DFT results

With PET-OMAD-S+D3(BJ) (machine-learned potential), we obtain for Ga₂PAs (space group P-4m2) (at the lattice parameters of In₂PAs) an elastic stiffness c44 of 38.71 GPa, a Poisson's ratio (Voigt–Reuss–Hill average) of 0.016, a longitudinal sound speed in the polycrystalline material of 4.196 km/s, a polycrystalline shear wave velocity of 2.943 km/s and a Debye temperature from elastic wave velocities of 321.1 K. Calculations on SiGe₃ (space group P3m1) ((0001) in-plane biaxial strain of +0.75%) with GGA-PBE yield a strain-induced change in total energy of 1.345 meV/atom and an average in-plane stress (tensile positive) of 1.231 GPa. With rigid-ion Morse (force field), we obtain for SnSiO4 (space group Cmmm) (+1.6% biaxial strain in the (001) plane) (remark: without LO-TO splitting) a top zone-centre optical mode of 905 1/cm. With r2SCAN+rVV10, we obtain for Al2O2Se (space group I4/mmm) an E_f of -2.08 eV/atom.